Task: estimate the r²SCAN result for trigonal BaSrIn₄O₈ in No. 162.
Answer: volume 18 Å³ per atom

Q: What does EAM (force field) give for orthorhombic Ti₅Mo₃ in No. 25?
A: The volume is 17 Å³ per atom.